Simulation summary

Within hybrid DFT (HSE06), a neutral Te vacancy in Pt2AgTe3 (space group P-3m1) (36-atom cell) (remark: doubtful: the average over energy may be far from the value at the Fermi level itself, and can even change the other way) is found to have a density of electronic states g(E) within roughly 0.4 eV on either side of the Fermi level of 0.164 states/eV per atom. Within DFT (PBEsol), the neutral Mg vacancy (V_Mg) (next to 8 Mg) in Mg5Sc3 (space group I4/mmm) (32-atom cell) is found to have a density of electronic states g(E) within roughly 0.4 eV on either side of the Fermi level of 0.961 states/eV per atom. Within hybrid DFT (HSE06), a substitutional Hf impurity at the Y site (Hf_Y) in ordered YAs0.5Sb0.5 (space group R-3m) (1 in 14) is found to have a density of electronic states g(E) within roughly 0.4 eV on either side of the Fermi level of 0.132 states/eV per atom. Mo2IrPt5 (space group Amm2) was studied in revTPSS, where its density of electronic states g(E) within roughly 0.4 eV on either side of the Fermi level equals 0.905 states/eV per atom.